compound  case  method  remark  result
amorphous InGaZnO$_4$  O atom (bonded to 3 In and 1 Ga at 1.98 to 2.24 Å), defect-free, melt-quenched sample 5  r2SCAN with semicore states  such values missed their lab check; a learned potential made the glass  ¹⁷O quadrupole coupling C_Q (eQV_zz/h) 2.09 MHz
α-cristobalite SiO$_2$ cut along the (101) plane and hydroxylated to 4.9 Q³ Si–OH groups per nm²  etch step (*O)3Ti(OH) + HF(g) → (*O)3TiF + H2O(g) (HF replacing OH; Ti in place of the reacting Si atom), A$_{cell}$ = 1.63 nm²  HSE06-D3(BJ)//r2SCAN+rVV10 with a CCSD(T) cluster correction  not checked against measurements; a lower adsorbed state, with the proton already passed, may exist  E$_{ads}$ of the reactant (negative if bound) -0.56 eV